DFT results

diamond cubic Si [#227], vacancy neighboring a F interstitial defect, charge -1, Cs symmetry, atom: the defect's F, with 1 Si as neighbours by DFT (r2SCAN) (remark: the ground state's spin is unsure) → largest wavenumber from the one-atom partial Hessian (rest of the lattice frozen) 617 cm⁻¹, middle principal Einstein frequency of the atom with the rest of the lattice held fixed 140 cm⁻¹, ν̃_E (softest axis, all other atoms fixed) 138 cm⁻¹
alpha-quartz SiO2 [P3221], interstitial O, charge +1, C1 symmetry, atom: the defect's O, with 1 O and 1 Si as neighbours by RPBE at r2SCAN's lattice → largest wavenumber from the one-atom partial Hessian (rest of the lattice frozen) 817 cm⁻¹
4H-SiC, N substitutional on C, 4H polytype, charge +1, C3v symmetry, atom: the defect's N, with 4 Si as neighbours by HSE06 at r2SCAN's lattice → largest wavenumber from the one-atom partial Hessian (rest of the lattice frozen) 610 cm⁻¹
θ-Al2O3 [#12], Hf substitutional on Al neighboring a Si substitutional on Al, charge 0, Cs symmetry, atom: the defect's Si, with 4 O as neighbours by PBEsol at r2SCAN's lattice → largest wavenumber from the one-atom partial Hessian (rest of the lattice frozen) 506 cm⁻¹
β-Si3N4, O substitutional on N neighboring a P substitutional on Si, charge -2, C1 symmetry, atom: the defect's O, with 2 Si as neighbours by DFT (r2SCAN) → largest wavenumber from the one-atom partial Hessian (rest of the lattice frozen) 902 cm⁻¹, middle principal Einstein frequency of the atom with the rest of the lattice held fixed 524 cm⁻¹, ν̃_E (softest axis, all other atoms fixed) 352 cm⁻¹
monoclinic HfO2, C substitutional on O neighboring a C substitutional on O, charge -2, at a 4-fold site of O and a 3-fold site of O, C1 symmetry, atom: the other of the defect's two C, with 1 C and 4 Hf as neighbours by DFT (r2SCAN) → largest wavenumber from the one-atom partial Hessian (rest of the lattice frozen) 835 cm⁻¹, middle principal Einstein frequency of the atom with the rest of the lattice held fixed 742 cm⁻¹, ν̃_E (softest axis, all other atoms fixed) 413 cm⁻¹